Calculated properties

CsMnOSe (space group P4/nmm), using the TlMnOSe cell parameters by HSE06 hybrid DFT => magnetic moment 1.00 μB per atom
Sc3GeN (space group Pm-3m), at 12 GPa by DFT-LDA => volume 14.4 Å³ per atom
Mg3HfTi2Ag6 (space group Cmmm), +2% uniaxial strain along [100] by MACE-MPA-0 (machine-learned potential) (remark: doubtful: it relaxed to a cell whose proportions differ from the given one's by over 8%) => energy relative to the unstrained cell 1.521 meV/atom, uniaxial stress, positive in tension 1.331 GPa
Co3RuNi4Si4 (space group Cm) by HSE06 hybrid DFT => magnetic moment 0.39 μB per atom